DFT results

crystal; space group; system; theory; remark; result
clean (0001) face of Al2O3 in the alpha phase; -; "C atom (bonded to 3 H and N; C-N 1.45 Å) of intact adsorbed ZrCp(NMe2)3, θ = 0.73 nm⁻²"; PBEsol ΔSCF on r2SCAN+rVV10 geometries; "not checked against measurements; partly dissociated, with a bond stretched by over 18%; at best metastable, as a reacted form is lower"; C 1s core-level shift relative to C bonded to 3 H and N in gas-phase ZrCp(NMe2)3 0.20 eV
activated complex in the gas-phase reaction between WF6 and C6H5OH yielding W(OC6H5)F5 and HF; -; "singlet path; second reactant: a molecular model of a phenolic hydroxyl; surface modeled: an oxidised carbon mask, or a resist"; ωB97X-D3(BJ); -; "magnitude of the imaginary vibrational frequency 331 1/cm; sum of Hirshfeld atomic charges Σq over the fragment from reactant 1 -0.09 e"
silicon (amorphous, hydrogenated, 10 at.% H, cell formula H12Si108); -; reaction Si-Si + NH3 → Si-NH2 + H-Si of one molecule with one Si-Si bond, one Si–Si bond (2.49 Å) chosen for a low-lying TS, with 4 Si around the attacked atom and 4 Si around the leaving atom, whose other bonds lie at 82°, 111° and 132° to it; r2SCAN+rVV10; "this method missed its lab check on reaction energies; a learned potential made the glass; some cells of the glass have a lower form"; "ΔG_rxn (25 °C, each gas at 1 bar) -0.24 eV; ΔG_rxn (400 °C, each gas at 1 bar) 0.35 eV; ΔG_rxn (900 °C, each gas at 1 bar) 1.07 eV"
caesium; Fm-3m; r2SCAN-relaxed structure; HSE06 + Boltzmann transport with a constant mean free path; the same calculation in r2SCAN missed its lab check; "apparent Hall density at T = 295 K based on the magnitude of the average RH 0.842 ×10²² cm⁻³; Hall mobility at 295 K divided by the mean free path in nm 2.34 cm²/(V s)"